DFT results

Task: estimate the r2SCAN+rVV10 with HSE06 band edges result for a F-for-O substitution (FO) in C6H6AgNO3S (space group P21/c) (4e Wyckoff site, (x, y, z) = (0.11, 0.5, 0.76)).
Answer: acceptor ionization energy (0/−1) 2.10 eV and (0/−1) CTL below the CBM 2.13 eV

Task: estimate the r2SCAN with HSE06 band edges result for interstitial W in CaWO4 (space group I41/a) (remark: further charges may be stable).
Answer: (+1/0) CTL above the VBM 3.89 eV and donor ionization energy (+1/0) 1.79 eV

Task: estimate the DFT-HSE06 result for the (010) facet of BaMgTe2O7 (space group Ama2) (top layer Ba, then 2 O, from the bulk band edges).
Answer: valence band maximum below the vacuum level 6.1 eV

Q: What does DFT-HSE06 give for a C-for-N substitution (CN) in BaSi6ON8 (space group Imm2) (Wyckoff 4d, x = 0, y = 0.31, z = 0.81)?
A: The acceptor ionization energy (0/−1) is 1.66 eV and the (0/−1) CTL below the CBM is 3.96 eV.

Task: estimate the r2SCAN with HSE06 band edges result for Cu on In's site in CuAuIn2S4 (space group Fmm2) (in the growth that favours it most) (remark: further charges may be stable).
Answer: formation energy (E_F = E_g/2) 0.61 eV

Task: estimate the r2SCAN with HSE06 band edges result for C on N's site in rock-salt YN (space group Fm-3m).
Answer: luminescence band width at 300 K for capture of a hole by the defect with charge -1 0.36 eV

Q: What does r2SCAN+rVV10 with HSE06 band edges give for an O-for-Br substitution (OBr) in ZnBr2 (space group I41/acd) (position 16d, fractional coordinates 0, 0.25, 0.0, growth limit with the lowest E_form for this defect) (remark: further charges may be stable)?
A: The formation energy (E_F = E_g/2) is 2.26 eV.

Task: estimate the r2SCAN with HSE06 band edges result for a Hf-on-Ba antisite (HfBa) in Ba2HfO4 (space group I4/mmm) (defect formation energy minimized over growth conditions).
Answer: formation energy (E_F = E_g/2) 0.47 eV

Q: What does DFT-r2SCAN give for the (001) facet of Cu3Nb2O8 (space group P-1) (top layer a half layer of Cu, then O)?
A: The E_surf is 0.8 J m-2.

Task: estimate the DFT-HSE06 result for a complex of a B-for-Si substitution and interstitial H (B_Si–H_i) in alpha-quartz SiO2 (space group P3221).
Answer: association energy for (B_Si–H_i)^+1 from B_Si^0 + H_i^+1 (isolated defects minus complex) 0.50 eV and association energy for (B_Si–H_i)^0 from B_Si^-1 + H_i^+1 (isolated defects minus complex) 2.28 eV

Task: estimate the r2SCAN with HSE06 band edges result for a vanadium-on-Cu antisite in Cu3VTe3S (space group R3m).
Answer: E_ZPL (electron capture, initial charge +1) 0.78 eV, reorganization energy for electron capture by the q = +1 defect 0.08 eV, vertical emission energy for radiative electron capture by the +1 state 0.70 eV and spectral width of the emission at T = 300 K (e⁻ capture, initial q = +1) 0.15 eV

Q: What does DFT-r2SCAN give for a complex of a F-for-O substitution and a La-for-Al substitution (FO–LaAl) in alpha-Al2O3 (space group R-3c) (remark: some electrons of F_O–La_Al(-2) may be the host's own)?
A: The (−1/−2) CTL above the VBM is 6.60 eV.

Task: estimate the r2SCAN with HSE06 band edges result for a Sb-on-Sn antisite (SbSn) in AlSnSbO6 (space group P-31c) (remark: further charges may be stable).
Answer: unpaired electron count at charge +1 0.00 and unpaired electron count at charge 0 1

Q: What does r2SCAN+rVV10 with HSE06 band edges give for interstitial Mg (Mg_i) in 2H-WSe2 (space group P63/mmc) (defect formation energy minimized over growth conditions) (remark: further charges may be stable)?
A: The formation energy at the VBM for charge state +2 is 1.37 eV, the formation energy at the VBM for charge state +1 is 2.56 eV and the formation energy at the VBM for charge state 0 is 3.97 eV.

Task: estimate the r2SCAN+rVV10 with HSE06 band edges result for TlLuTe2 (space group R-3m).
Answer: p-type pinning level above the valence band edge -1.39 eV and depth of the n-type pinning level below E_C 0.51 eV

Task: estimate the r2SCAN+rVV10 with HSE06 band edges result for Li on Cd's site in Ag2CdSiTe4 (space group I-42m) (in the growth that favours it most).
Answer: formation energy (E_F = E_g/2) 0.02 eV